compound; case; functional; remark; free-energy increase ΔG at 25 °C between the two states identified by ωB97M-V as setting the barrier [kJ/mol]
the aqueous cleavage of the Ge-F bond of Ge(OH)3-F by F⁻; 3 further explicit waters, etchant at 1 mol/L, associative path; B3LYP-D4/C-PCM; this method missed its lab check; 26.2
aqueous HF + H3O⁺ attack breaking the Si-O bond of Si(C6H5)(OH)2-OSiH3 (cluster model of a low-k dielectric film or a silane monolayer); associative route in 1 M pre-associated etchant with 3 extra explicit solvent waters; B3LYP-D4/C-PCM; this method missed its lab check; 63.9
the aqueous cleavage of the Sc-N bond of Sc(OH)2(H2O)-NHSc(OH)2(H2O) (a cluster model of ScN) by HF; 3 further explicit waters, etchant at 1 mol/L, a path on which the metal first binds the new group; B3LYP-D4/C-PCM; "this method missed its lab check; the metal has fewer neighbors than in many solids, so may react far more easily than its film; the metal may hold too few waters; ωB97M-V's barriers on metals are below measured ones; forms with a further bridge, which can be much lower, were left out"; 50.9
the aqueous oxidation of the Ge-H bond of GeH(GeH3)2-H (a cluster model of germanium) by Cl2; 3 further explicit waters, etchant at 1 mol/L, one-step oxidation; B3LYP-D4/C-PCM; "this method missed its lab check; rough, as its top isn't a saddle; ωB97M-V's barriers for Ge and SiGe are far above those from measured etch rates"; 34.2
the aqueous cleavage of the Si-Si bond of SiH2(OH)-SiH3 (a cluster model of silicon) by water (helped by H3PO4); 3 further explicit waters, etchant at 1 mol/L, direct path with no adduct; B3LYP-D4/C-PCM; this method missed its lab check; 120.8
aqueous cleavage of the Si-O bond of the silicon oxynitride cluster model Si(NH2)3-OSiH3 by OH⁻ with N(CH3)4⁺; associative route in 1 M pre-associated etchant with 3 extra explicit solvent waters; B3LYP-D4/C-PCM; this method missed its lab check; 67.0
aqueous-phase Si-C oxidation of SiF3-CH2SiH3 (cluster model of either SiC or SiCO) by HO2⁻; 3 additional explicit water molecules, 1 M etchant, stepwise oxidation; B3LYP-D4/C-PCM; this method missed its lab check; 116.1
Si–O bond cleavage in Si(OH)2F-OSiH3 (a cluster model of SiO2) by OH⁻ in aqueous solution; microsolvated by 6 extra waters, 1 mol/L etchant, associative route; B3LYP-D4/C-PCM; this method missed its lab check; 68.9
aqueous cleavage of the Si-N bond of Si(NHSiH3)(OH)2-NHSiH3 (a cluster model of silicon nitride) by the HO2⁻ anion with its O-O bond intact; microsolvated by 3 extra waters, 1 mol/L etchant, associative route; B3LYP-D4/C-PCM; "this method missed its lab check; ωB97M-V's Si-N barriers are far below those from measured etch rates"; 72.2
Si–O bond cleavage in SiF3-OSiH3 (a cluster model of SiO2) by OH⁻ in aqueous solution; microsolvated by 4 extra waters, 1 mol/L etchant, associative route; B3LYP-D4/C-PCM; this method missed its lab check; 60.7
In–N bond cleavage in In(NH2)2(NH3)-NHIn(NH2)2(NH3) (a cluster model of InN) by F⁻ in aqueous solution; explicit solvation by 3 further H2O, 1 mol dm⁻³ etchant, mechanism in which the metal first coordinates the new ligand; B3LYP-D4/C-PCM; "this method missed its lab check; the metal has fewer neighbors than in many solids, so may react far more easily than its film; the metal may hold too few waters; ωB97M-V's barriers on metals are below measured ones; forms with a further bridge, which can be much lower, were left out"; 55.6
the aqueous cleavage of the Al-Sb bond of AlCl2(H2O)-SbH2 (a cluster model of AlSb) by HBr; 3 further explicit waters, etchant at 1 mol/L, its parts already together, direct path with no adduct; B3LYP-D4/C-PCM; "this method missed its lab check; the metal has fewer neighbors than in many solids, so may react far more easily than its film; the metal may hold too few waters; ωB97M-V's barriers on metals are below measured ones"; 51.0